DFT results

MACE-MPA-0 (machine-learned potential) predicts that MgSc2SiO6 in R-3 (remark: without LO-TO splitting) has a highest-frequency Γ mode without LO–TO splitting of 707 cm⁻¹. DFT-r2SCAN gives RuAu3 in Cmmm (remark: without LO-TO splitting) a highest-frequency Γ mode without LO–TO splitting of 167 cm⁻¹. MACE-MPA-0+D3(BJ) (machine-learned potential) gives ordered BaHf0.5Zr0.5O3 in Fm-3m (under biaxial strain of -3% in the (001) plane, other dimensions fixed) (remark: without LO-TO splitting) a highest-frequency Γ mode without LO–TO splitting of 872 cm⁻¹. PBEsol+D3 gives Ca2SiF8 in C2/m (remark: without LO-TO splitting) a highest-frequency Γ mode without LO–TO splitting of 827 cm⁻¹. SevenNet-l3i5 (machine-learned potential) gives Sc4Zr in I4/m (remark: without LO-TO splitting) a highest-frequency Γ mode without LO–TO splitting of 161 cm⁻¹. DFT-PBEsol gives KMg4Sb3 in R-3m (+3% biaxial strain in the (0001) plane, other dimensions held) (remark: without LO-TO splitting) a highest-frequency Γ mode without LO–TO splitting of 295 cm⁻¹. MACE-MPA-0 (machine-learned potential) predicts that Ga2Al2BN5 in Imm2 (remark: without LO-TO splitting) has a highest-frequency Γ mode without LO–TO splitting of 945 cm⁻¹. SevenNet-l3i5 (machine-learned potential) predicts that ZrTiPbN2 in Cmcm (remark: doubtful: it relaxed to a cell whose proportions differ from the given one's by over 8%; without LO-TO splitting) has a highest-frequency Γ mode without LO–TO splitting of 671 cm⁻¹. HISS predicts that ordered Cd0.5Hg0.25Zn0.25Te in P3m1 (remark: without LO-TO splitting) has a highest-frequency Γ mode without LO–TO splitting of 183 cm⁻¹. HSEsol predicts that PbP2O6 in C2/m (remark: without LO-TO splitting) has a highest-frequency Γ mode without LO–TO splitting of 1279 cm⁻¹. DFT-PBEsol predicts that Cs2GeF2Cl4 in I4/mmm (under 3 GPa pressure) (remark: without LO-TO splitting) has a highest-frequency Γ mode without LO–TO splitting of 550 cm⁻¹. DFT-PBEsol gives ZrAuGa in F-43m (remark: without LO-TO splitting) a highest-frequency Γ mode without LO–TO splitting of 197 cm⁻¹. DFT-r2SCAN gives ordered LiSe0.75S0.25 in P3m1 (remark: without LO-TO splitting) a highest-frequency Γ mode without LO–TO splitting of 357 cm⁻¹. DFT-PBEsol gives Cu2Sb-type MnGeAl in P4/nmm (remark: without LO-TO splitting) a highest-frequency Γ mode without LO–TO splitting of 361 cm⁻¹. EAM (force field) predicts that MgPd3Ag2 in P-3m1 (remark: without LO-TO splitting) has a highest-frequency Γ mode without LO–TO splitting of 334 cm⁻¹. MACE-MPA-0 (machine-learned potential) predicts that CaZrIr2 in P4/mmm (under biaxial strain of -4.5% in the (001) plane, other dimensions fixed) (remark: without LO-TO splitting) has a highest-frequency Γ mode without LO–TO splitting of 283 cm⁻¹. DFT-r2SCAN predicts that Sc2CS in R3m (remark: without LO-TO splitting) has a highest-frequency Γ mode without LO–TO splitting of 548 cm⁻¹. DFT-PBEsol predicts that ScBi2SbS6 in P1 (remark: without LO-TO splitting) has a highest-frequency Γ mode without LO–TO splitting of 331 cm⁻¹. DFT-PBEsol predicts that ordered Mg0.25Hg0.75Se0.25Te0.75 in R3m (remark: without LO-TO splitting) has a highest-frequency Γ mode without LO–TO splitting of 236 cm⁻¹. HISS predicts that ordered MgSnP1.5As0.5 in C2 (+2.25% (001) biaxial strain) (remark: without LO-TO splitting) has a highest-frequency Γ mode without LO–TO splitting of 357 cm⁻¹. DFT-PBEsol predicts that TiPt3In2 in P4/mmm (remark: without LO-TO splitting) has a highest-frequency Γ mode without LO–TO splitting of 246 cm⁻¹. PET-OMat-S (machine-learned potential) predicts that TiIrGe in P-6m2 ([0001] axis strained by +1.5%, remaining dimensions unchanged) (remark: without LO-TO splitting) has a highest-frequency Γ mode without LO–TO splitting of 254 cm⁻¹. PET-MAD-S 1.6+D3(BJ) (machine-learned potential) predicts that InClBr2 in P1 (remark: without LO-TO splitting) has a highest-frequency Γ mode without LO–TO splitting of 256 cm⁻¹. DFT-r2SCAN gives ordered In0.2Al0.8Sb in I-4m2 (-2.4% (001) biaxial strain) (remark: without LO-TO splitting) a highest-frequency Γ mode without LO–TO splitting of 348 cm⁻¹. DFT-r2SCAN gives Mn2AlPb in I4mm (in the Mn2AlGe lattice) (remark: without LO-TO splitting) a highest-frequency Γ mode without LO–TO splitting of 488 cm⁻¹. PET-OMat-S (machine-learned potential) gives ordered BaSr0.5Ca3.5Zn in I4mm (in the Ba2SrCa7Mg2 lattice) (remark: without LO-TO splitting) a highest-frequency Γ mode without LO–TO splitting of 164 cm⁻¹. rVV10 predicts that Sn2As2STe4 in P-3m1 (in the Sn2Sb2STe4 lattice) (remark: without LO-TO splitting) has a highest-frequency Γ mode without LO–TO splitting of 177 cm⁻¹. DFT-r2SCAN gives C49 hafnium digermanide (remark: without LO-TO splitting) a highest-frequency Γ mode without LO–TO splitting of 237 cm⁻¹. DFT-PBEsol gives LaYTa2O8 in C2 (remark: without LO-TO splitting) a highest-frequency Γ mode without LO–TO splitting of 796 cm⁻¹. DFT-HSE06 predicts that CsSnFBr2 in P21/m (under 6 GPa pressure) (remark: without LO-TO splitting) has a highest-frequency Γ mode without LO–TO splitting of 455 cm⁻¹. PET-OMAD-S+D3(BJ) (machine-learned potential) gives wurtzite magnesium telluride (+1.5% (0001) biaxial strain) (remark: without LO-TO splitting) a highest-frequency Γ mode without LO–TO splitting of 261 cm⁻¹. EAM (force field) gives Ta2Co3Cu in R-3m (+2.25% shear, axes [0001] and [1-100]) (remark: without LO-TO splitting) a highest-frequency Γ mode without LO–TO splitting of 415 cm⁻¹.